{"compound": "2L H-MoTe2 (parallel, AbA BcB)", "system": "layers pressed together at 8 GPa, registry given from bottom to top, anions as capital letters", "method": "optB86b-vdW", "remark": "not checked against measurements; sensitive to the choice of valence shells", "interlayer gap Δz between the interfacial atomic planes [Å]": 2.856}
{"compound": "AlI on the γ-TiAl(110) surface terminated by Al", "method": "detailed balance with unit sticking on RPBE//rev-vdW-DF2", "remark": "the same calculation in rev-vdW-DF2 missed its lab check on binding energies", "log₁₀ of the desorption rate coefficient in s⁻¹ at 200 °C": -5.6, "log₁₀ of the desorption rate coefficient in s⁻¹ at 300 °C": -1.8, "log₁₀ of the desorption rate coefficient in s⁻¹ at 400 °C": 0.8}
{"compound": "gaseous Al(SiMe3)Cl", "system": "name: chloro(trimethylsilyl)aluminium", "method": "binary-encounter-Bethe (BEB) theory on Hartree-Fock orbitals with an ωB97M-V threshold", "remark": "not checked against measurements", "Maxwellian EII rate coefficient at kT_e = 2 eV [m³/s]": 1.1e-15, "Maxwellian EII rate coefficient at kT_e = 3 eV [m³/s]": 6.2e-15, "Maxwellian EII rate coefficient at kT_e = 5 eV [m³/s]": 3.2e-14, "Maxwellian EII rate coefficient at kT_e = 10 eV [m³/s]": 1.5e-13}
{"compound": "2H-MoSe2 (P63/mmc) with As on 1% of the Se sites (3.2×10²⁰ cm⁻³)", "system": "bulk layered crystal, periodic array of neutral dopants, at the undoped r2SCAN+rVV10 lattice, no spin-orbit coupling", "method": "r2SCAN on r2SCAN+rVV10 geometries", "remark": "not checked against measurements", "εv − εF [eV]": 0.157, "EC − EF [eV]": 1.127}
{"compound": "non-crystalline In–Ga–Zn oxide with [In]:[Ga]:[Zn] = 2:1:3", "system": "In atom (neighbours O at 2.05, 2.13, 2.20 and 2.20 Å; nearest metal Zn at 3.18 Å; 3.45 Å from the defect) with the most spin in its sphere at an O vacancy holding one H (charge 0; as H on metal; the missing O was bonded to 2 In and 1 Zn; nearest metals Zn at 1.8 Å, In at 2.1 Å, In at 2.3 Å, In at 3.4 Å and Zn at 3.4 Å)", "method": "HSE06 on r2SCAN geometries", "remark": "not checked against measurements; a learned potential made the glass; it may ionize in a larger cell; this method's Ga and In couplings were 30 to 70% too small in two measured radicals; the isotropic part lacks core polarization; this form is never the stable one in HSE06", "¹¹⁵In isotropic hyperfine coupling constant [MHz]": 1757, "¹¹⁵In hyperfine interaction along the principal axis of weakest coupling [MHz]": 1696, "¹¹⁵In HFCC (intermediate-magnitude principal component) [MHz]": 1697, "A_max(¹¹⁵In) (hyperfine principal value of largest magnitude) [MHz]": 1877}
{"compound": "Si0.5Ge0.5(100)-(2×1), one Cl per dimer atom, with 1.6 Cl per nm² then replaced by F", "system": "1.23 nm² supercell", "method": "r2SCAN+rVV10", "remark": "one random arrangement of the alloy", "avg. Bader partial charge prior to modification, surface Si binding 1 added F [e]": 0.89, "Q_Bader (mean, after modification) of surface Si bonded to 1 added F [e]": 1.04, "average length of intact back bonds to Ge and Si before modification, for surface Si that bonds to 1 added F [Å]": 2.395, "average bond length d_avg of unbroken back bonds to Ge and Si (modified surface, surface Si bonded to 1 added F) [Å]": 2.394}
{"compound": "bare Ag(111) substrate", "system": "ordered monolayer of the phosphonic acid C8H19O3P (R-PO(OH)2 → RPO3H* + ½ H2, R = octyl)", "method": "optB88-vdW on rev-vdW-DF2 geometries", "remark": "not checked against measurements; a small difference, which magnifies errors", "grafting energy per additional molecule between grafting densities of 3.47 and 3.97 nm⁻² (negative = favourable) [eV]": -2.6, "grafting energy per additional molecule between grafting densities of 3.97 and 4.63 nm⁻² (negative = favourable) [eV]": -1.7}
{"compound": "dissociative attachment of a free electron to HONO (gas phase, products N(OH)⁻ and O)", "system": "parent molecule: nitrous acid", "method": "CCSD(T)//ωB97X-D3(BJ)", "remark": "not checked against measurements", "thermochemical threshold Eth(0 K) [eV]": 5.59}
{"compound": "gaseous CuHF", "system": "name: fluorohydridocopper", "method": "ωB97M-V without VV10//ωB97X-D3(BJ)", "remark": "not checked against measurements", "isotropic static electronic polarizability [Å^3]": 3.99}
{"compound": "biaxially strained Cl-covered Si(001)-(2×1), ε = +1.5%", "system": "reaction SiH4(g) + Cl* → H* + SiH3Cl(g) (exchange with a surface group; the two bonds swap partners) at a surface Si atom, 2.44 nm² supercell", "method": "RPBE//r2SCAN+rVV10", "remark": "not checked against measurements", "energy barrier measured from the adsorbed state [eV]": 1.99, "transition state energy with respect to the isolated reactants [eV]": 2.07, "backward barrier from the adsorbed products [eV]": 1.33, "overall energy barrier including desorption (largest rise from any state to a later one) [eV]": 2.07}
{"compound": "AbbA CaB-stacked parallel CdBr2-on-InSe heterobilayer", "system": "stacking sequence read from the bottom up, capital letters denote anions, lattice-matched by strain", "method": "rev-vdW-DF2", "remark": "not checked against measurements", "calculated band gap [eV]": 1.42}
{"compound": "Mo adatom (single) on Mo(110), top layer Mo_3Au in composition", "method": "r2SCAN+rVV10", "remark": "not checked against measurements; the adatom is metastable, as it's lower once it enters or rearranges the surface; the added element's arrangement is assumed", "lowest hopping diffusion barrier [eV]": 1.406, "surface exchange barrier [eV]": 0.957}